Calculated properties

Compound	Space group	Case	Method	Remark	Result
monoclinic hafnium dioxide	-	Ti_Hf–Si_Hf center, charge +1, spin 1/2, about C1 symmetry, nucleus: Si with 5 O at 1.70 to 1.88 Å, part of the defect, 1.77 Å from the atom with the most spin	r2SCAN on HSE06 geometries	a lower, rearranged state exists	net unpaired spin inside the atomic Voronoi polyhedron -0.007 electrons
hexagonal dipalladium silicide	No. 189	bound B–vacancy pair, with the vacancy on the Si site,, lowest in energy of the symmetry-distinct Si sites	RPBE on rescaled r2SCAN geometries	not checked against measurements; includes the vacancy's move to another kind of site	log₁₀(N_vac/N_host) for a trapped B fraction of 0.5 at T = 100 °C -18.9; log₁₀(N_vac/N_host) for a trapped B fraction of 0.5 at T = 400 °C -10.6; log₁₀(N_vac/N_host) for a trapped B fraction of 0.5 at T = 800 °C -6.8
reaction RuO(cymene)* → Ru(cymene)* + O* on Ru(10-15) precovered with 8.9 O per nm²	-	1.69 nm² cell, cymene: p-cymene	r2SCAN+rVV10//rev-vdW-DF2	the same calculation in rev-vdW-DF2 missed its lab check on clean surfaces' barriers; the layer has a lower arrangement that the search missed; the search may have missed a lower arrangement of the layer; the clean surface was searched harder than the layer; it binds differently on the clean surface; the clean surface's cell may differ in width	TS energy shift, covered minus clean surface, gas-referenced 1.37 eV
hexagonal lanthanum(III) oxide	-	Zr_La–Y_La center, charge 0, spin 1/2, about Cs symmetry, nucleus: La with 7 O at 2.37 to 2.97 Å, 3.62 Å from the atom with the most spin, mean of 2 alike	DD-PBE0 on HSE06 geometries	this charge is never the stable one; the isotropic part lacks core polarization	¹³⁹La Fermi contact hyperfine coupling -11.5 MHz; anisotropic ¹³⁹La hyperfine coupling constant b (A∥ = a + 2b) 3.75 MHz
the aqueous cleavage of the Si-O bond of Si(OSiH3)2(OH)-OH (a cluster model of SiO2) by H2F3⁻	-	3 further explicit waters, etchant at 1 mol/L, associative path	r2SCAN-D4/SMD//B3LYP-D4	this method missed its lab check; the change with temperature is unreliable	decadic logarithm of the Eyring–Polanyi rate per bond in s⁻¹ at 80 °C with etchant at 1 mol dm⁻³ 4.4
tetragonal (P42/nmc) phase of ZrO2 doped with La on 12.5% of cation sites, with 3.12% of the O sites vacant for charge compensation	-	Zr28La4O62 SQS supercell, one configuration, matched to the polar phase's (111) plane at +2% biaxial strain, own lowest-energy orientation	r2SCAN	the same calculation in r2SCAN+rVV10 missed its lab check; the tetragonal cell is distorted, and is tetragonal only on average	total energy referenced to the monoclinic film -47.5 meV per formula unit
Si-H cleavage by HF2⁻(aq) in SiH(SiH3)2-H (cluster model for Si)	-	1 explicit waters beyond the reactants, c(etchant) = 1 mol/L, associative	LC-ωPBE-D3(BJ)/SMD//B3LYP-D4	this method missed its lab check; no saddle was found, so a constrained structure stands in for it; with so few waters the separated reactants lie too high, so the etchant seems too reactive	Gibbs free energy ΔG at 25 °C of the second transition state, in which the Si–H bond breaks and hydrogen is transferred, referenced to infinitely separated reactants 86.8 kJ mol⁻¹
tetragonal Ti2CN	No. 141	bound B–vacancy pair, with the vacancy on the C site,, B in 6-fold Ti coordination	r2SCAN	-	B vibrational energy ħω (lowest of three modes, frozen host lattice) 81 meV; second-lowest of the three local vibrational mode energies of B (host atoms fixed) 83 meV; highest of the three localised-mode energies of boron (frozen host) 83 meV
bare amorphous Al2O3	-	surface Al atom (bonded to 3 O, and to Cl of the adsorbate; 0.2 Å below the adsorbate-free surface's top heavy atom) beside intact adsorbed SiMe3Cl, coverage 0.90 per nm²	HSE06 ΔSCF on r2SCAN+rVV10 geometries	its lab check passed, but had no case like this; one small patch, and a learned potential made the glass; its calibration, in a metal, may not carry over; at best metastable, as a reacted form is lower	Al 2p3/2 core ionization energy (relative to the vacuum level of the surface with no adsorbate, calibrated using one experimental peak) 79.59 eV
Ir(111) with one fcc-bound O atom per four top-layer Ir atoms (2×2 periodicity)	-	surface Ir atom (bonded to 9 Ir, and to Cl of the adsorbate; 1.2 Å below the adsorbate-free surface's top heavy atom; one of 2 alike) beside intact adsorbed NbCl5, coverage 0.98 × 10¹⁴ cm⁻²	r2SCAN on r2SCAN+rVV10 geometries	partly dissociated, with a bond stretched by over 18%; at best metastable, as a reacted form is lower; a bond of the surface opens	atoms-in-molecules (AIM) charge on Ir in the ground state 0.11 e; final-state partial charge on Ir from Bader analysis, including the charge of the core hole -0.06 e; max–min spread in initial-state Ir 4f7/2 chemical shifts among like atoms 0.23 eV
hexagonal niobium disilicide	No. 180	substitutional vanadium impurity at the Si site, chemical potentials bounded by the elemental phases or spontaneous vacancy formation, competing compounds not considered	PBEsol on r2SCAN geometries	not checked against measurements	solution energy of V under Nb-rich conditions, relative to bulk V 0.78 eV; solution energy of V under Si-rich conditions, relative to bulk V 1.77 eV
dried a-SiO2 slab with a free OH coverage of 1.4 nm⁻² and strained Si exposed at the surface	-	N atom (bonded to H, C and Si, and to Si of the surface) of intact adsorbed SiH2(NHtBu)2, coverage 0.69 × 10¹⁴ cm⁻²	r2SCAN ΔSCF on r2SCAN+rVV10 geometries	not checked against measurements; one small patch, and a learned potential made the glass; the surface is metastable, as it has a lower form	core-level N 1s binding-energy shift (relative to N bonded to H, C and Si in gaseous SiH2(NHtBu)2) 2.40 eV; initial-state part of the N 1s shift (relative to N bonded to H, C and Si in gaseous SiH2(NHtBu)2) 3.42 eV; final-state (screening) part of the N 1s shift (relative to N bonded to H, C and Si in gaseous SiH2(NHtBu)2) -1.02 eV
C2H5* dissociation to C2H4* + H* over Si-terminated HfSi(210) (lattice constants b < c < a)	-	-	r2SCAN+rVV10//rev-vdW-DF2	the same calculation in rev-vdW-DF2 missed its lab check	activation energy (Ea) relative to the adsorbed reactant state 0.48 eV
baddeleyite (zirconium oxide)	-	Sc_Zr–C_O center, charge 0, spin 1/2, on the O site with 3 Zr at a mean 2.09 Å, about C1 symmetry, nucleus: O with 3 Zr at 2.15 to 2.25 Å and 1 Sc at 2.21 Å, 2.66 Å from the atom with the most spin	HSE06	this charge is never the stable one	spin-up minus spin-down p occupation in the atom's PAW sphere 0.029 electrons
the reaction HCOOH* → HCOO* + H* on Rh(111) precovered with 3.0 PF3 per nm²	-	1.01 nm² cell	harmonic transition-state theory on optB88-vdW//rev-vdW-DF2	the same calculation in rev-vdW-DF2 missed its lab check on clean surfaces' barriers	log₁₀ of the forward rate constant kf (s⁻¹) at 200 °C 9.8; log₁₀ of the forward rate constant kf (s⁻¹) at 300 °C 10.4; log₁₀ of the forward rate constant kf (s⁻¹) at 400 °C 10.8; log10 kb (s⁻¹ per site, unit coverages) at 300 °C 5.2
4-atom Cu cluster on θ-TaN(0001) with a full layer of NH in the sites of the next N	-	no chemical reaction with the support	PBEsol	the same calculation in r2SCAN+rVV10 missed its lab check; rests on an intact structure that is metastable against reacting with the surface; the flat form may be barely stable, or a saddle; an idealized termination	total energy difference, heaped or upright configuration minus flat-lying configuration -1.63 eV
dimerized Si(100) (2×1) with a single F chemisorbed on every dimer atom	-	one impact of a neutral 25 eV Kr atom, θ = 0°, impact point 0.1 Å from the uppermost Si atom, impact parameter 0.59 Å to an F at +1.5 Å and 0.10 Å to an Si at 0 Å relative to the top, Ts = 0 K, depth positive below the highest host atom, negative above	r2SCAN molecular dynamics	one trajectory, not a mean	slab kinetic energy at 1.3 fs 0.00 eV; slab kinetic energy at 9.8 fs 0.00 eV; slab kinetic energy at 18.5 fs 0.10 eV; slab kinetic energy at 27.9 fs 3.07 eV; slab kinetic energy at 40.4 fs 12.09 eV; slab kinetic energy at 54.2 fs 11.75 eV
tetragonal titania	No. 136	rutile-type, tension parallel to [100] (other stress components fully relaxed)	HSE06 on r2SCAN geometries	past the first instability in r2SCAN; on a coarse k-mesh that may miss the band edges	Eg at the highest stress reached with r2SCAN 3.11 eV
aqueous-phase oxidative attack of H2O2 on the Ge–Ge bond of a Ge(OH)2F-GeH3 cluster representing germanium	-	3 more waters included explicitly, 1 mol dm⁻³ etchant, oxidation proceeds stepwise	ωB97M-V/C-PCM//B3LYP-D4	this method missed its lab check; ωB97M-V's barriers for Ge and SiGe are far above those from measured etch rates	activation free energy at 25 °C (largest rise from the reactants or any earlier minimum) 105.1 kJ mol⁻¹; decadic logarithm of the Eyring–Polanyi rate per bond in s⁻¹ at 25 °C with etchant at 1 mol dm⁻³ -5.6
gaseous ZrOCl	-	name: chlorooxozirconium	binary-encounter-Bethe (BEB) theory on G0W0 levels//ωB97X-D3(BJ)	not checked against measurements	electron-impact total ionization cross section (TICS) at 50 eV 10.1 Å²; electron-impact total ionization cross section (TICS) at 70 eV 10.5 Å²; electron-impact total ionization cross section (TICS) at 100 eV 10.1 Å²; electron-impact total ionization cross section (TICS) at 200 eV 7.99 Å²; electron-impact total ionization cross section (TICS) at 500 eV 4.69 Å²; electron-impact total ionization cross section (TICS) at 1000 eV 2.84 Å²
amorphous In2O3	-	In atom (bonded to 5 O at 2.10 to 2.22 Å), quenched sample no. 7, free of defects	HSE06 on r2SCAN geometries	such values missed their lab check, which had only other elements; a learned potential made the glass	¹¹⁵In NMR quadrupolar coupling parameter C_Q -165 MHz
w-aluminium nitride	-	Mn_Al center, charge +1, spin 3/2, about Cs symmetry, nucleus: Al with 4 N at 1.87 to 1.94 Å, 3.11 Å from the atom with the most spin, mean of 2 alike	HSE06	the isotropic part lacks core polarization	aluminum-27 A-tensor principal value closest to zero 5.38 MHz; intermediate-magnitude principal value of the ²⁷Al hyperfine tensor 5.66 MHz; principal ²⁷Al hyperfine coupling of largest magnitude 8.26 MHz
rearranged form of amorphous Si3N4 with NH2 and NH	-	one impact of a neutral 25 eV Ne atom, incident along the normal, aimed at a point 0.1 Å from the highest Si atom, on a line that passes 0.60 Å from H 0.7 Å above the top and 0.66 Å from N at the top, slab at 0 K	r2SCAN molecular dynamics	not checked against measurements; a longer run might end differently; one trajectory, not a mean; a learned potential made the glass	count of broken slab bonds among the remaining atoms after relaxation 2; number of new bonds in the slab between the atoms that remain, after relaxing 2
a-SiO2/a-InGaZnO4 stack	-	O atom (bonded to 2 Ga at 1.83 Å with an angle of 139°; 2.9 Å from the defect's centre; 3.0 Å into the amorphous InGaZnO4 from the interface) at an O vacancy with 2 N in place of 2 O beside it (charge 0; 1.0 Å into the amorphous InGaZnO4 from the interface) in a stack	HSE06	one small model of the interface; includes a wider rearrangement of the stack	net charge on O from ground-state IAO population analysis -0.86 e
zircon (ZrSiO4)	-	Al_i center, dopant-favourable growth limit, μ_Al − μ_Al(elemental) = -1.3 eV	r2SCAN with HSE06 band edges	a lower state may be missing; not checked against measurements	formation energy in the +2 charge state with the Fermi level at the valence band maximum -3.44 eV; formation energy in the +1 charge state with the Fermi level at the valence band maximum 1.06 eV; formation energy in the 0 charge state with the Fermi level at the valence band maximum 6.64 eV
indium gallium oxide (amorphous, 1 In per 5 Ga)	-	Ga atom (with a share of the trapped electrons; neighbours O at 1.90, 1.96 and 2.08 Å; nearest metal In at 2.66 Å; 1.69 Å from the defect) at an O vacancy holding one H (charge -1; as H on metal; the missing O was bonded to 1 In and 2 Ga; nearest metals Ga at 1.7 Å, In at 1.9 Å, Ga at 2.1 Å, Ga at 3.1 Å and Ga at 3.6 Å)	r2SCAN	such values missed their lab check; a learned potential made the glass; metals trap two of the electrons, and in HSE06 such forms are almost never as stable as charge +1	quadrupole interaction constant C_Q of the ⁷¹Ga nucleus -37.5 MHz; ηQ 0.43
a-Sc2O3	-	reaction Sc-O + HF → Sc-F + H-O of one molecule with one Sc-O bond, a single bond of length 2.18 Å selected for low TS energy, target Sc bound to 7 O, departing O bound to 4 Sc at 98°, 104° and 143° from the bond	PBE0-D3(BJ) on r2SCAN+rVV10 geometries	a learned potential made the glass	theoretical electronic gap of the cell at k = 0 before the gas molecule enters 5.94 eV
anatase TiO2 (I41/amd) with Sb at 1.56% of the Ti positions and a dopant density of 4.6 × 10²⁰ /cm³	-	regularly spaced neutral dopants, constrained to the pristine r2SCAN cell, no SO coupling	LAK on r2SCAN geometries	not checked against measurements	host-core-aligned shift of the valence band maximum (VBM) with doping -0.029 eV; Bloch spectral weight of the VB edge 99 %; antimony character of the valence band edge 0.1 %; EC(doped) − EC(undoped) with the host cores aligned 0.027 eV; unfolded spectral weight of the conduction band minimum 98 %; Sb character at the bottom of the conduction band 0.0 %
amorphous indium gallium zinc oxide with an atomic ratio of In:Ga:Zn = 5:1:6	-	O atom (bonded to 2 In and 2 Zn; 3.67 Å from the defect) at interstitial H (charge -1; as a hydroxyl; nearest metals Zn at 2.3 Å, Zn at 2.4 Å, Zn at 2.5 Å, In at 2.9 Å and Zn at 2.9 Å)	r2SCAN	such values missed their lab check; a learned potential made the glass; it may ionize in a larger cell; metals trap two of the electrons, and in HSE06 such forms are almost never as stable as charge +1; includes a lasting rearrangement of the glass	electric quadrupole coupling constant C_Q of the O-17 nucleus -1.67 MHz; ηQ 0.59
the reaction HCO* → CH* + O* on Si/Ti-terminated C54-TiSi2(131) (axes a < b < c)	-	-	r2SCAN+rVV10//rev-vdW-DF2	the same calculation in rev-vdW-DF2 missed its lab check	activation energy (Ea) relative to the adsorbed reactant state 0.94 eV
indium gallium oxide (amorphous, 1 In per 1 Ga)	-	O atom (bonded to 2 In and 1 Ga at 1.85 to 2.17 Å), quenched sample no. 5, free of defects	HSE06 on r2SCAN geometries	such values missed their lab check; a learned potential made the glass	electric quadrupole coupling constant C_Q of the O-17 nucleus 6.26 MHz
zinc-blende InP	F-43m	N on P's site next to P on In's site, charge 0, atom: In with 1 N at 2.12 Å and 3 P at 2.58 to 2.61 Å, 2.1 Å from the defect	HSE06 ΔSCF on r2SCAN geometries	such values missed their lab check, which had only other elements; one k-point can split like atoms by about 0.3 eV	ΔBE(In 3d) vs. defect-free bulk -0.33 eV